DFT results

With PET-OMat-S (machine-learned potential), we obtain for AlLiI₄ (space group I4̄, #82) a volume of 45 Å³/atom. With HISS, we obtain for CsRbHOCl (space group P1) (+0.75% biaxial strain in the (001) plane) a calculated smallest direct gap of 5.595 eV, an energy relative to the unstrained cell of 0.361 meV/atom and a mean in-plane stress, positive in tension of 0.272 GPa.